Simulation summary

Crystal, Space group, Theory, Minimum optical phonon frequency ω_min at the Γ point (imaginary modes negative) [1/cm], Directionally averaged lattice thermal conductivity κ_L at 300 K [W m⁻¹ K⁻¹], Lattice thermal conductivity perpendicular to the c axis at 300 K [W m⁻¹ K⁻¹], Direction-averaged lattice contribution to the thermal conductivity at 300 K with every element isotopically pure [W m⁻¹ K⁻¹]
CdZn5S4Te2, "P3m1, #156", r2SCAN, 22.81, 3.191, 3.924, 3.263